Calculated properties

formula, symmetry, system, theory, result
Co2Mn3Ni4Pt3, "P4mm, tetragonal", "Ag_Ni center (next to 4 Mn, 4 Ni and 4 Pt), x_Ag = 12.5%", r2SCAN meta-GGA, density of states within about 0.4 eV of the Fermi level 0.612 states/eV per atom; spin polarisation near the Fermi level -39.45 %; net spin moment of the cell 36.58 μB; largest spin moment on one atom 3.967 μB
A15 Nb3Si, -, "Bi_Si center, x_Bi = 12.5%", DFT-LDA, density of states within about 0.4 eV of the Fermi level 1.057 states/eV per atom
Ge3Pd3Ti2W, "Amm2, orthorhombic", "neutral V_Pd center (site 1 of 2), 36-site supercell", DFT (PBEsol), density of states within about 0.4 eV of the Fermi level 0.738 states/eV per atom
Ba2O13Zr6, "C2/m, monoclinic", "neutral V_O center (site 1 of 7), 42-site supercell", r2SCAN meta-GGA, density of states within about 0.4 eV of the Fermi level 0.132 states/eV per atom